Calculated properties

| compound | symmetry | system | method | remark | result |
|---|---|---|---|---|---|
| γ-molybdenum monocarbide | - | +1% biaxial strain in the (0001) plane | r2SCAN+rVV10 | - | DOS within ~0.2 eV of EF 0.202 states/eV per atom; Fermi velocity averaged over the Fermi surface 5.783 10⁵ m/s; E(ε) − E(0) 4.953 meV/atom; half-trace of the in-plane stress tensor (compression negative) 7.637 GPa |
| Ta4Au | Fmmm | -3% biaxial strain in the (010) plane | DFT-r2SCAN | without LO-TO splitting | highest optical phonon frequency at Γ 189 cm-1 |